## tetragonal Ba₃Ti₂S₆ (space group I4/mmm, #139), +1% biaxial strain in the (001) plane
GGA-PBEsol results
length of lattice vector a: 4.767 angstrom
cell length c: 24.11 angstrom
density: 4.245 g/cm3
average nearest-neighbour interatomic distance: 2.561 angstrom
minimum first-shell coordination distance d_min of Ba: 3.104 angstrom
distance from Ba to its farthest first-shell neighbor: 3.812 angstrom

## rhombohedral ordered Ga₀.₇₅Al₀.₂₅P₀.₅As₀.₅ (space group R3m, #160)
HSE06 results
theoretical min. direct gap: 1.948 eV

## Sn7Ge6Si3 (space group Pm)
TM results
remark: doubtful: it includes the strain energy of another functional's geometry
E_f: 0.1 eV per atom

## rhombohedral MgZrO₃ (magnesium zirconate) (space group R3̄, #148)
r²SCAN results
lowest optical phonon frequency at Γ (imaginary shown as negative): 175.8 cm-1
mean κ_lat (T = 300 K): 8.960 W/m·K
lattice thermal conductivity perpendicular to the c axis at 300 K: 8.974 W/m·K
κ_l,avg (300 K, no isotope scattering): 9.093 W/m·K